Calculated properties

The (110) surface of Fr4TlBr5 (I4) (16.0 Å film) was studied in r²SCAN, where its mean distance to the nearest neighbour equals 3.461 Å, its distance between the film's outermost nuclei equals 14.47 Å and its shortest distance between two atoms equals 3.200 Å.

Within GGA-PBEsol, a (010)-oriented MoCr surface (No. 65) (slab thickness = 12.8 Å) is found to have a mean distance to the nearest neighbour of 2.515 Å, a distance between the film's outermost nuclei of 10.77 Å and a shortest distance between two atoms of 2.396 Å.

Within r²SCAN, a (010)-oriented Sc4NS surface (No. 12) (slab thickness = 6.7 Å) is found to have a mean distance to the nearest neighbour of 2.197 Å, a distance between the film's outermost nuclei of 5.776 Å and a shortest distance between two atoms of 1.997 Å.

The (110) surface of Rh2ZnGe (Fm-3m) (8.4 Å film) was studied in r²SCAN, where its mean distance to the nearest neighbour equals 2.534 Å, its distance between the film's outermost nuclei equals 6.852 Å and its shortest distance between two atoms equals 2.485 Å.

Within r²SCAN, the (11-20) surface of V4ZnGeC2 (P-6m2) (4.4 Å film) is found to have a mean distance to the nearest neighbour of 2.091 Å, a distance between the film's outermost nuclei of 2.911 Å and a shortest distance between two atoms of 1.942 Å.

Within r²SCAN, the (100) surface of SrMg2In6 (Immm) (6.7 Å film) is found to have a mean distance to the nearest neighbour of 2.925 Å and a shortest distance between two atoms of 2.759 Å.

Within HSE, a (10-11)-oriented ilmenite-type ZnGeO3 surface (slab thickness = 16.5 Å) is found to have a mean distance to the nearest neighbour of 1.853 Å, a distance between the film's outermost nuclei of 16.21 Å and a shortest distance between two atoms of 1.710 Å.

An atomically thin sheet of Bi2Sb2TeSe5 was studied in r²SCAN, where its mean distance to the nearest neighbour equals 2.876 Å, its height between the outermost atoms equals 7.203 Å, its lattice constant a equals 4.138 Å, its lattice constant b equals 7.165 Å, its mean distance from Te to its 3 nearest neighbours equals 3.122 Å and its mean distance from Se to its 3 nearest neighbours equals 2.879 Å.

Within r²SCAN, the (110) surface of RuPdZnGa (F-43m) (4.2 Å film) is found to have a mean distance to the nearest neighbour of 2.563 Å, a distance between the film's outermost nuclei of 2.493 Å and a shortest distance between two atoms of 2.528 Å.

a (001)-oriented InNbO4 surface (No. 12) (slab thickness = 13.3 Å) was studied in HSE, where its mean distance to the nearest neighbour equals 1.919 Å, its distance between the film's outermost nuclei equals 13.40 Å and its shortest distance between two atoms equals 1.682 Å.

a (100)-oriented Ta5Ru surface (No. 12) (slab thickness = 19.4 Å) was studied in r²SCAN, where its mean distance to the nearest neighbour equals 2.746 Å, its distance between the film's outermost nuclei equals 17.60 Å and its shortest distance between two atoms equals 2.631 Å.

Within r²SCAN, a (110)-oriented CuAuSn surface (No. 216) (slab thickness = 8.6 Å) is found to have a mean distance to the nearest neighbour of 2.608 Å, a distance between the film's outermost nuclei of 6.608 Å and a shortest distance between two atoms of 2.594 Å.

The (100) surface of HoAu2Si2 (I4/mmm) (4.2 Å film) was studied in GGA-PBEsol, where its mean distance to the nearest neighbour equals 2.591 Å, its distance between the film's outermost nuclei equals 2.179 Å and its shortest distance between two atoms equals 2.475 Å.

a (010)-oriented SnGe3Se3Te surface (No. 8) (slab thickness = 8.1 Å) was studied in r²SCAN, where its mean distance to the nearest neighbour equals 2.582 Å, its distance between the film's outermost nuclei equals 6.209 Å and its shortest distance between two atoms equals 2.404 Å.

Within r²SCAN, a (110)-oriented Rb3As2 surface (No. 15) (slab thickness = 18.9 Å) is found to have a mean distance to the nearest neighbour of 3.062 Å, a distance between the film's outermost nuclei of 16.97 Å and a shortest distance between two atoms of 2.367 Å.

a (10-11)-oriented MgCu6Zn6 surface (No. 191) (slab thickness = 11.4 Å) was studied in r²SCAN, where its mean distance to the nearest neighbour equals 2.499 Å, its distance between the film's outermost nuclei equals 10.17 Å and its shortest distance between two atoms equals 2.382 Å.